formula, space group, theory, remark, result
Pd3PtBi2, Immm, DFT (r2SCAN), "metallic, and in good metals electrons carry most of the heat", bulk over shear modulus 5.59; longitudinal sound speed 3.35 km/s; transverse sound speed 1.27 km/s; mean sound speed 1.44 km/s; Debye temperature 160 K; minimum lattice thermal conductivity 0.46 W/(m K)
Sr2Pt5Cu5, #47, DFT (r2SCAN), -, interband ε2 (3 eV) 12; interband ε2 (5 eV) 4.5